Calculated properties

crystal, symmetry, system, method, remark, result
ScAl2, "Fd-3m, no. 227", "freestanding [110]-oriented nanowire, 0.8 nm in diameter,, modeled as a periodic Al10Sc5 cell of 15 atoms", RPBE on rescaled r2SCAN geometries, -, "electronic density of states at the Fermi energy, N(E_F) 0.643 states/(eV atom)"
C, "Fd-3m, no. 227", "Hg_C, charge -1, spin 1/2, about C3v symmetry, nucleus: C with 4 C at 1.54 to 1.57 Å, 4.7 Å from the atom with the most spin, mean of 3 alike", HSE06, -, isotropic ¹³C hyperfine coupling constant 7.75 MHz; b(¹³C) (where A∥ = a + 2b) 0.63 MHz; spin density integrated over the atom's Voronoi cell 0.006 electrons; s-projected spin magnetization within the atom's PAW sphere 0.001 electrons; p-projected spin magnetization within the atom's PAW sphere 0.002 electrons
monoclinic HfO2, "P21/c, no. 14", "(Zr_Hf–W_Hf) defect complex, charge +1, spin 1/2, about C1 symmetry, nucleus: Hf with 7 O at 2.04 to 2.28 Å, 3.41 Å from the atom with the most spin", PBEsol on HSE06 geometries, hardly checked against measurements for such a metal; the isotropic part lacks core polarization, ¹⁷⁷Hf Fermi contact hyperfine interaction 7.33 MHz; ¹⁷⁷Hf anisotropic hyperfine parameter b (A∥ = a + 2b) 0.79 MHz
"amorphous multicomponent oxide with In, Ga and Zn cations in a mole ratio of 1:4:1", -, "48 Ga atoms, defect-free quenched configuration #6", r2SCAN, not checked against measurements; a learned potential made the glass, mean initial-state 1s binding energy of the 36 Ga atoms bound to 4 O minus that of all Ga atoms 0.02 eV; mean initial-state 1s binding energy of the 11 Ga atoms bound to 5 O minus that of all Ga atoms -0.05 eV
low-density amorphous InGaZnO4 (4.75 g/cm³), -, "O atom (bonded to 3 In and 1 Zn; 3.23 Å from the defect) at an O vacancy (charge +2; the missing O was bonded to 2 In and 1 Ga; nearest metals Ga at 2.1 Å, In at 2.3 Å, In at 3.2 Å, In at 3.2 Å and Zn at 4.0 Å)", r2SCAN, such values missed their lab check; a learned potential made the glass; includes a lasting rearrangement of the glass, NQCC C_Q for ¹⁷O 2.78 MHz; asymmetry η_Q of the quadrupole coupling tensor 0.47
(0001) surface of β-Si3N4 terminated by NH2 (6.0 nm⁻²) and NH (6.0 nm⁻²), -, "etch step (*N)2(*NH)Si(SH) + HF(g) → (*N)2(*NH)SiF + H2S(g) (HF replacing SH), 1.50 nm² surface cell", HSE06-D3(BJ)//r2SCAN+rVV10 with a CCSD(T) cluster correction, not checked against measurements, pre-reaction adsorption energy (negative = favorable) -0.67 eV
interstitial O in amorphous In-Ga-Zn-O with an In:Ga:Zn atomic ratio of 5:1:6, -, averaged over sites, r2SCAN + transition-state theory, a learned potential made the glass; not checked against measurements; it may sooner change its charge at most sites; a lower hop is often missed, "log10 of the lowest-barrier hop rate per second, charge 0, O-O bond passing to another pair of O, at 100 °C -0.9; log10 of the lowest-barrier hop rate per second, charge 0, O-O bond passing to another pair of O, at 250 °C 3.1; log10 of the lowest-barrier hop rate per second, charge 0, O-O bond passing to another pair of O, at 400 °C 5.4"
a 4-atom Nb cluster on Al(111), -, "lowest form found, unreacted with the surface", PBEsol, the same calculation in r2SCAN+rVV10 missed its lab check; rests on an intact structure that is metastable against reacting with the surface, "per-atom dissociation energy of the supported cluster into isolated adatoms 1.58 eV; binding energy of one atom to the rest of the adsorbed cluster, relative to an isolated adatom (positive if bound) 1.73 eV; formation energy per metal atom (reference: bulk metal) 1.60 eV; dissociation energy into adsorbed 2-atom and 2-atom clusters 1.49 eV"